DFT results

formula & space group & case & method & remark & result \\
\hline
InP & F-43m & Cu on In's site at the In core of the perfect 60° dislocation, Burgers vector 1/2⟨110⟩, line along ⟨110⟩, glide plane (111), core structure: glide set, with a 5/7 ring and a single period, one defect per 16.7 Å of line & DFT (r2SCAN) & - & distance between Cu and its closest neighboring atom at the core, charge 0 2.14 angstrom; Löwdin charge on Cu at the dislocation core in charge state 0 0.63 e; distance from the dislocation core center to the most stable site, q = 0 1.5 angstrom; excess Voronoi volume of its most stable site in the clean dislocation core, for charge state 0 22.7 % \\
GaP & F-43m & Cu dopant on the Ga sublattice at the P-core Lomer dislocation (pure edge), Burgers vector 1/2⟨110⟩, line along ⟨110⟩, glide plane (001), core structure: 5/7 ring, one defect per 15.4 Å of line & DFT (r2SCAN) & the crystal between the cell's cores is strongly sheared & shortest interatomic distance from Cu in the bulk crystal (charge state -2) 2.26 angstrom; Löwdin charge of Cu in the bulk, charge state -2 0.78 e \\